First-principles data

CCN on the Al/Rh-terminated (110) surface of RhAl by rev-vdW-DF2 (remark: this method missed its lab check) -> formation energy (against CH4(g), NH3(g) and H2(g)) 4.77 eV
interstitially incorporated O2 molecule in amorphous indium-gallium oxide (In:Ga molar ratio of 1:1), EF = E_CBM, with respect to O2(g), site bordering a void, geometry at charge 0: spin-triplet O2, both O atoms without metal bonds by r2SCAN (remark: a learned potential made the glass; not checked against measurements, and a related check on crystals missed; without dispersion; one site in one model) -> formation energy (charge 0) 1.35 eV, formation energy (charge -1) 0.69 eV, formation energy (charge -2) 0.19 eV
c-C(CHCH)CCHCHCH/Rh(211) by r2SCAN+rVV10//rev-vdW-DF2 (remark: the same calculation in rev-vdW-DF2 missed its lab check; the slab's lower magnetic state isn't used) -> formation energy (against CH4(g) and H2(g)) 6.69 eV
tmm adsorbed on Mo/N-terminated β-Mo2N(001), tmm: trimethylenemethane by r2SCAN+rVV10//rev-vdW-DF2 (remark: the same calculation in rev-vdW-DF2 missed its lab check; the program warned about an electronic state) -> formation energy (against CH4(g) and H2(g)) 2.12 eV
CH3C(C)CHC(CH3)CO adsorbed on the Ru(0001) surface by optB88-vdW//rev-vdW-DF2 (remark: the same calculation in rev-vdW-DF2 missed its lab check) -> formation energy (against CH4(g), H2O(g) and H2(g)) 5.06 eV
MoCl2 adsorbed on Mo(110) already carrying 5.3 C adatoms per square nanometre, surface cell area 1.12 nm² by rev-vdW-DF2 (remark: this method missed its lab check on clean surfaces; the surface itself rearranges; the layer has a lower arrangement that the search missed) -> formation energy (against Mo(s), HCl(g) and H2(g)) -3.04 eV, change in adsorption energy from the clean surface (positive if weaker) -0.13 eV
surface monovacancy on fcc Ir(111), unreconstructed by r2SCAN (remark: not checked against measurements) -> formation energy (against the bulk) 1.60 eV
F_O in low-density a-InGaZnO4 (5.53 g/cm³), n-type limit (EF at the CBM), chemical potentials set by ½F2 and ½O2, original first shell of the O site: Ga at 1.90 Å, In at 2.25, 2.25 and 2.32 Å by r2SCAN (remark: a learned potential made the glass; not checked against measurements; one site in one model) -> formation energy (charge +1) -1.31 eV
N on O's site in amorphous In-Ga-Zn oxide (In:Ga:Zn = 3:2:1), at an O site originally bonded to Ga at 1.91 Å, In at 2.17 Å, In at 2.21 Å, Zn at 2.24 Å, Fermi level at the conduction band minimum, against ½N2 and ½O2 by HISS (remark: a learned potential made the glass; not checked against measurements, and a related check on crystals missed; a single hole may be bound too weakly; one site in one model) -> formation energy (charge 0) 4.79 eV
interstitial oxygen near the interface between amorphous Al2O3 and the underlying amorphous InGa3Zn2O8, 1.2 Å into the amorphous Al2O3 from interface 2, bonded to 1 Ga + 1 O + 1 Zn at charge +2, bonded to 2 Al + 1 Zn at charge -2, Fermi level at the VBM of amorphous InGa3Zn2O8, against O2 molecules by HSE06 (remark: one site in one model; not checked against measurements) -> formation energy (charge -1) 3.14 eV
V_Si near the SiO2/Si(001) interface, model 3, at a depth of 8.8 Å in the Si from interface 2, site bound to 4 Si, Fermi energy at the Si valence band edge, Si as reference state by r2SCAN (remark: one site in one model; the defect moves or rebonds away from this site; not checked against measurements) -> formation energy (charge -1) 4.28 eV
Co(cyclo[CCHCHCHCH])(CO)2 adsorbed on Si-terminated CoSi2(111) by optB88-vdW//rev-vdW-DF2 (remark: the same calculation in rev-vdW-DF2 missed its lab check; some starts fell apart, so it may be short-lived) -> formation energy (against Co(s), CH4(g), H2O(g) and H2(g)) 8.55 eV
oxygen vacancy (V_O) in amorphous indium gallium zinc oxide with In:Ga:Zn = 3:1:2, averaged across sites, EF at the CBM, relative to half the O2 energy by r2SCAN (remark: a learned potential made the glass; not checked against measurements) -> formation energy (charge +2) 2.47 eV
CH3CH2CH2CH2 adsorbed on Si-terminated tetragonal WSi2(112) by rev-vdW-DF2 (remark: this method missed its lab check) -> formation energy (against CH4(g) and H2(g)) 1.26 eV
CHCHCHCHCH/θ-CuAl2(001) (Al-terminated) by rev-vdW-DF2 (remark: this method missed its lab check) -> formation energy (against CH4(g) and H2(g)) 5.06 eV
one added water molecule (whole or as two hydroxyls) in amorphous In-Ga oxide (In:Ga = 1:2), at a site beside a void where it rests at charge 0 as two hydroxyls, with O bonded to Ga at 1.92 Å, Ga at 2.12 Å, In at 2.48 Å, and O bonded to Ga at 1.98 Å, Ga at 1.98 Å, Fermi level at the conduction band minimum, against water vapour by HISS (remark: a learned potential made the glass; not checked against measurements, and a related check on crystals missed; without dispersion; one site in one model) -> formation energy (charge 0) -0.97 eV
AlH(CH3)2Cl on the Al/Ni-terminated (110) surface of NiAl by rev-vdW-DF2 (remark: this method missed its lab check; some starts fell apart, so it may be short-lived) -> formation energy (against Al(s), CH4(g), HCl(g) and H2(g)) -0.63 eV
C_ad on TiAl(110) (γ phase, Al-terminated) by optB88-vdW//rev-vdW-DF2 (remark: the same calculation in rev-vdW-DF2 missed its lab check) -> formation energy (against CH4(g) and H2(g)) 1.18 eV
Ru(tmm)(CO) adsorbed on Al-terminated RuAl(100), tmm: trimethylenemethane by optB88-vdW//rev-vdW-DF2 (remark: the same calculation in rev-vdW-DF2 missed its lab check) -> formation energy (against Ru(s), CH4(g), H2O(g) and H2(g)) 4.32 eV
SiClF2 on the Si-terminated (111) surface of C54-phase TiSi2 by r2SCAN+rVV10//rev-vdW-DF2 (remark: the same calculation in rev-vdW-DF2 missed its lab check) -> formation energy (against HF(g), SiH4(g), HCl(g) and H2(g)) -4.14 eV
+2 charged peroxide defect (self-trapped holes) in amorphous indium gallium zinc oxide (In:Ga:Zn = 2:3:1), on atoms within a few Å of an O site at the top of the valence band, originally bonded to Ga at 1.86 Å, Zn at 1.88 Å, In at 2.06 Å, Fermi level at the conduction band minimum, against the perfect film by HISS (remark: a learned potential made the glass; not checked against measurements, and a related check on crystals missed; one site in one model; includes a lasting rearrangement of the glass) -> formation energy (charge +2) 4.73 eV
Mo(PF3) on Si-terminated hexagonal MoSi2(10-11) by RPBE//rev-vdW-DF2 (remark: the same calculation in rev-vdW-DF2 missed its lab check) -> formation energy (against Mo(s), HF(g), PH3(g) and H2(g)) -0.95 eV
F_i defect in amorphous In-Ga-Zn oxide, cation ratio In:Ga:Zn = 3:1:1, fluoride site at q = -1, F–In bond lengths 2.24, 2.43 and 2.49 Å, EF at the CBM, referenced to ½F2 by HSE06 (remark: a learned potential made the glass; not checked against measurements; one site in one model) -> formation energy (charge -1) -2.91 eV
SiH2I(ads) on NiSi(111) (Ni/Si-terminated, precovered with Cp at 1.9 × 10¹⁴ cm⁻²), surface cell area 1.54 nm² by r2SCAN+rVV10//rev-vdW-DF2 (remark: the same calculation in rev-vdW-DF2 missed its lab check on clean surfaces) -> formation energy (against SiH4(g), HI(g) and H2(g)) -2.03 eV
Co(CH2CHCH2) on the Al/Co-terminated (110) surface of CoAl by optB88-vdW//rev-vdW-DF2 (remark: the same calculation in rev-vdW-DF2 missed its lab check; the program warned about an electronic state) -> formation energy (against Co(s), CH4(g) and H2(g)) 2.89 eV
substitutional nitrogen impurity (N_O) in amorphous In-Ga-Zn-O of composition In:Ga:Zn = 1:1:4, O position with first-shell Ga at 1.85, 1.85 Å and Zn at 1.92 Å in the undefected host, EF at the CB minimum, (1/2)N2 and (1/2)O2 as energy references by HSE06 (remark: a learned potential made the glass; not checked against measurements, and a related check on crystals missed; one site in one model) -> formation energy (charge +1) 5.51 eV, formation energy (charge -1) 3.66 eV
interstitially incorporated N2 molecule in amorphous indium-gallium oxide (In:Ga molar ratio of 3:1), void-adjacent site where it sits as molecular N2 in charge state 0, neither N bonded to a metal, EF at the CBM, relative to N2 gas by DD-PBE0 (remark: a learned potential made the glass; not checked against measurements; without dispersion; one site in one model) -> formation energy (charge 0) 1.51 eV
Hf(NH3)Cl4 on the Hf/N-terminated (100) surface of HfN by rev-vdW-DF2 (remark: this method missed its lab check; the program warned about an electronic state) -> formation energy (against Hf(s), HCl(g), NH3(g) and H2(g)) -11.09 eV
nitrogen incorporated in place of oxygen in the amorphous In2O3 network, n-type limit (EF at the CBM), ½N2 and ½O2 reservoirs, O site with pre-defect bonds to In of 2.17, 2.18, 2.29 and 2.37 Å by r2SCAN (remark: a learned potential made the glass; not checked against measurements, and a related check on crystals missed; one site in one model) -> formation energy (charge +1) 4.40 eV
CHNH adsorbed on Ru/Si-terminated CsCl-type RuSi(110) by rev-vdW-DF2 (remark: this method missed its lab check) -> formation energy (against CH4(g), NH3(g) and H2(g)) 1.54 eV
CH2NH2 adsorbed on Al-terminated Al3Ti(110) by r2SCAN+rVV10//rev-vdW-DF2 (remark: the same calculation in rev-vdW-DF2 missed its lab check) -> formation energy (against CH4(g), NH3(g) and H2(g)) 0.59 eV
Ni(CO) on Si-terminated NiSi2(111) by rev-vdW-DF2 (remark: this method missed its lab check) -> formation energy (against Ni(s), CH4(g), H2O(g) and H2(g)) 0.94 eV